DFT results

- Rb2Al2Sb2O7 (P-3m1, no. 164): a calculation of effective masses (r2SCAN on HSE06's structure, without spin-orbit coupling) minimum eigenvalue of the hole effective-mass tensor 3.45 mₑ, hole effective mass in the heaviest direction 7.23 mₑ, energy separation between the highest and second-highest valence bands at the VBM k-point 0.43 eV, smallest splitting between the lowest and next conduction bands near the conduction band minimum 1.23 eV, smallest energy separation to the next band among states near the valence band maximum 0.03 eV
- Sr3Pd3CdAs4 (Pmmm, no. 47): r2SCAN width of the hyperbolic energy window 0.00 eV, chroma C* 2, perceptual lightness L* 70, CIELAB red–green component -1, b* value -2, lowest plasma energy ħω_p over all polarisations 3.04 eV
- CaMgBeN2 (I4mm, no. 107): r2SCAN net magnetic moment μ 0.00 μB per atom
- BaLaIn2 (Pmma, no. 51): r2SCAN calculated band-gap energy 0.00 eV